* ThInRbBr6 (space group P-31c, No. 163): r2SCAN+SOC energy separation of the spin-split valence bands 0.00 meV, valence-band spin-splitting coefficient α 0.00 eV Å, spin-splitting energy ΔE (CB) 0.00 meV, SOC-induced spin-splitting parameter α (conduction band) 0.00 eV Å
* C21H14O5 (space group P-1, No. 2): r2SCAN+SOC energy separation of the spin-split valence bands 0.00 meV, valence-band spin-splitting coefficient α 0.00 eV Å, spin-splitting energy ΔE (CB) 0.00 meV, SOC-induced spin-splitting parameter α (conduction band) 0.00 eV Å
* PbSr2Se3 (space group Immm, No. 71): r2SCAN+SOC energy separation of the spin-split valence bands 0.00 meV, valence-band spin-splitting coefficient α 0.00 eV Å, spin-splitting energy ΔE (CB) 0.00 meV, SOC-induced spin-splitting parameter α (conduction band) 0.00 eV Å
* HgTlCsS2 (space group P2/c, No. 13): r2SCAN+SOC energy separation of the spin-split valence bands 0.00 meV, valence-band spin-splitting coefficient α 0.00 eV Å, spin-splitting energy ΔE (CB) 0.00 meV, SOC-induced spin-splitting parameter α (conduction band) 0.00 eV Å
* CdLi2GeCl6 (space group R3, No. 146): r2SCAN+SOC energy separation of the spin-split valence bands 8 meV, spin-splitting energy ΔE (CB) 1 meV
* SrCsHF2 (space group P4/mmm, No. 123): r2SCAN+SOC energy separation of the spin-split valence bands 0.00 meV, valence-band spin-splitting coefficient α 0.00 eV Å, spin-splitting energy ΔE (CB) 0.00 meV, SOC-induced spin-splitting parameter α (conduction band) 0.00 eV Å
* InCd2LiS4 (space group Cm, No. 8): r2SCAN+SOC energy separation of the spin-split valence bands 0.00 meV, valence-band spin-splitting coefficient α 0.08 eV Å, spin-splitting energy ΔE (CB) 0.00 meV
* C20H38N2O8 (space group P-1, No. 2): r2SCAN+SOC energy separation of the spin-split valence bands 0.00 meV, valence-band spin-splitting coefficient α 0.00 eV Å, spin-splitting energy ΔE (CB) 0.00 meV, SOC-induced spin-splitting parameter α (conduction band) 0.00 eV Å